{"compound": "monoclinic BeHgMg2Te6Zn2", "space_group": "C2", "method": "DFT (PBEsol)", "remark": "without LO-TO splitting", "top zone-centre optical mode [cm⁻¹]": 438}
{"compound": "monoclinic As2LuNaO7", "space_group": "C2", "method": "SevenNet-l3i5 (machine-learned potential)", "remark": "without LO-TO splitting", "top zone-centre optical mode [cm⁻¹]": 873}
{"compound": "NaSr2LaTe4", "space_group": "P2/m", "method": "PET-OMAD-S (machine-learned potential)", "remark": "without LO-TO splitting", "top zone-centre optical mode [cm⁻¹]": 150}
{"compound": "hexagonal BCaCu", "space_group": "P-6m2", "method": "PET-OMat-S (machine-learned potential)", "remark": "without LO-TO splitting", "top zone-centre optical mode [cm⁻¹]": 405}
{"compound": "full-Heusler Ru2SiV", "system": "at 7.5 GPa", "method": "PET-OMat-S (machine-learned potential)", "remark": "not the ground state; without LO-TO splitting", "top zone-centre optical mode [cm⁻¹]": 298}
{"compound": "orthorhombic Ga2SeTe2", "space_group": "Imm2", "system": "at 2 GPa", "method": "DFT (PBEsol)", "remark": "without LO-TO splitting", "top zone-centre optical mode [cm⁻¹]": 266}
{"compound": "orthorhombic MgO4Zn3", "space_group": "Cmmm", "method": "DFT (PBEsol)", "remark": "without LO-TO splitting", "top zone-centre optical mode [cm⁻¹]": 520}
{"compound": "trigonal GePb2Te3", "space_group": "P-3m1", "method": "HSE06 hybrid DFT", "remark": "without LO-TO splitting", "top zone-centre optical mode [cm⁻¹]": 142}